First-principles data

[PBEsol ΔSCF on r2SCAN geometries] amorphous SiO2 film with Ru(0001) top and bottom electrodes and 1.1 × 10¹⁴ cm⁻² of extra oxygen, added Si atom (bonded to 9 Ru at 2.48 to 2.82 Å; in the electrode's outer plane) at Si on Ru's site (in the electrode's outer plane) in a stack (remark: atoms' shifts narrowly missed their lab check; one small model of the interface; the oxide's binding energies are probably too high): core-level Si 2p binding energy (from the Fermi level, calibrated to one measured line) = 99.83 eV